First-principles data

formula; symmetry; method; Bader partial charge averaged over Cs sites [e]; Bader partial charge averaged over At sites [e]; Bader partial charge averaged over Cl sites [e]
monoclinic At2Cl3Cs5; C2/m, No. 12; r2SCAN+rVV10; 0.83; -0.79; -0.86